| Crystal | Space group | Case | Functional | Remark | Workfunction [eV] |
|---|---|---|---|---|---|
| SrNbO3 | I4/mcm | (100) surface, 11.3 Å film | DFT-HSE06 | - | 2.48 |
| U2CrN3(010) slab | Immm | 7.4 Å thick film | DFT (LDA) | doubtful | 2.94 |
| Ru3Ir(11-20) slab | P-6m2 | 4.0 Å thick film | vdW-DF-cx | - | 4.38 |
| LaGa2Al4(100) slab | Cmmm | 6.3 Å thick film | DFT-PBEsol | - | 3.99 |
| Mg6AuZn(100) slab | I4/mmm | 9.1 Å thick film | DFT-HSE06 | - | 3.88 |
| CaZnGa3 | - | (100)-oriented slab, with a thickness of about 8 Å | DFT-r2SCAN | - | 4.04 |
| AgInBi(110) slab | F-43m | 7.2 Å thick film | DFT-r2SCAN | - | 4.39 |
| FeRh2Sn(100) slab | I4/mmm | 8.2 Å thick film | DFT-HSE06 | - | 4.36 |
| Sr6Pt2Au | P-31m | (10-11) surface, 9.5 Å film | DFT-r2SCAN | - | 2.62 |
| UPtAl | P-62m | (10-10) surface, 5.9 Å film | PBEsol+SOC | - | 3.08 |
| Sn2AsTe | R3m | (11-20) surface, 6.1 Å film | r2SCAN+rVV10 | - | 4.77 |
| TiFeCoGa | F-43m | (110) surface, 4.1 Å film | DFT-PBEsol | - | 4.33 |